First-principles data

r²SCAN+D3(BJ) run on ZrO5 (Cmcm) finished: calculated density = 3.580 g/cm^3, mean nearest-neighbour distance = 1.673 Å, length of lattice vector a = 3.144 Å, lattice parameter b = 10.01 Å, c lattice constant = 10.09 Å, mean first-shell distance at the O site = 2.043 Å
r²SCAN+rVV10 run on Mo2TaSe2Te4 (P3m1) finished: calculated density = 7.594 g/cm^3, mean nearest-neighbour distance = 2.682 Å, length of lattice vector a = 3.511 Å, c lattice constant = 21.32 Å, average distance from the Ta site to its 6 nearest neighbors = 2.611 Å
r²SCAN+rVV10 run on PtW2Te3Se3 (R3) finished: calculated density = 8.971 g/cm^3, mean nearest-neighbour distance = 2.582 Å, length of lattice vector a = 6.407 Å, c lattice constant = 18.47 Å, average distance from the W site to its 6 nearest neighbors = 2.652 Å
HSE06 run on Sr2NaAuO4 (P4/mmm) finished: calculated density = 6.429 g/cm^3, mean nearest-neighbour distance = 2.194 Å, length of lattice vector a = 5.911 Å, c lattice constant = 3.395 Å, average distance from the Na site to its 2 nearest neighbors = 2.183 Å
PBEsol run on URhSn5 (P4/mmm) finished: calculated density = 9.782 g/cm^3, mean nearest-neighbour distance = 2.884 Å, length of lattice vector a = 4.559 Å, c lattice constant = 7.632 Å, mean first-shell distance at the Sn site = 3.145 Å
r2SCAN run on W2Ti (Cmcm) finished: calculated density = 14.46 g/cm^3, mean nearest-neighbour distance = 2.669 Å, length of lattice vector a = 3.151 Å, lattice parameter b = 13.33 Å, c lattice constant = 4.544 Å, average distance from the Ti site to its 8 nearest neighbors = 2.768 Å
r2SCAN run on Sn2PbBi2 (I4/mmm) finished: calculated density = 9.018 g/cm^3, mean nearest-neighbour distance = 3.222 Å, length of lattice vector a = 4.345 Å, c lattice constant = 16.83 Å, average distance from the Pb site to its 8 nearest neighbors = 3.474 Å
PBEsol run on Au4Hf2Se5S (Pm) finished: calculated density = 9.094 g/cm^3, mean nearest-neighbour distance = 2.506 Å, length of lattice vector a = 6.980 Å, lattice parameter b = 3.689 Å, c lattice constant = 11.15 Å, β angle of the conventional unit cell = 91.35 degrees
rev-vdW-DF2 run on VNbS2Se2 (P-3m1) finished: calculated density = 5.259 g/cm^3, mean nearest-neighbour distance = 2.481 Å, length of lattice vector a = 3.338 Å, c lattice constant = 11.97 Å, average distance from the Nb site to its 6 nearest neighbors = 2.478 Å
r2SCAN run on Cd4S3 (R-3m) finished: calculated density = 6.060 g/cm^3, mean nearest-neighbour distance = 2.721 Å, length of lattice vector a = 3.810 Å, c lattice constant = 35.70 Å, mean first-shell distance at the Cd site = 2.723 Å
r2SCAN run on La4CuAg5 (Amm2) finished: calculated density = 7.479 g/cm^3, mean nearest-neighbour distance = 2.896 Å, length of lattice vector a = 4.741 Å, lattice parameter b = 3.824 Å, c lattice constant = 28.37 Å, average distance from the Cu site to its 3 nearest neighbors = 2.632 Å
HSE06 run on MgHgS2 (P3m1) finished: calculated density = 4.934 g/cm^3, mean nearest-neighbour distance = 2.486 Å, length of lattice vector a = 4.111 Å, c lattice constant = 6.647 Å, average distance from the Hg site to its 4 nearest neighbors = 2.549 Å
r2SCAN run on Ti2RhAl5 (C2/m) finished: calculated density = 4.507 g/cm^3, mean nearest-neighbour distance = 2.759 Å, length of lattice vector a = 9.610 Å, lattice parameter b = 5.624 Å, c lattice constant = 5.517 Å, β angle of the conventional unit cell = 124.5 degrees
HSE06 run on Pb5Se2S2Te (Immm) finished: calculated density = 7.865 g/cm^3, mean nearest-neighbour distance = 3.022 Å, length of lattice vector a = 4.346 Å, lattice parameter b = 6.185 Å, c lattice constant = 21.77 Å, average distance from the Pb site to its 6 nearest neighbors = 3.084 Å
HSE06 run on BaSrAl4Te4Se4 (C222) finished: calculated density = 4.323 g/cm^3, mean nearest-neighbour distance = 2.609 Å, length of lattice vector a = 6.509 Å, lattice parameter b = 11.69 Å, c lattice constant = 11.71 Å, average distance from the Te site to its 2 nearest neighbors = 2.629 Å
HSE06 run on Ag2BiPO6 (C2/m) finished: calculated density = 6.425 g/cm^3, mean nearest-neighbour distance = 1.824 Å, length of lattice vector a = 13.40 Å, lattice parameter b = 6.740 Å, c lattice constant = 6.316 Å, β angle of the conventional unit cell = 91.08 degrees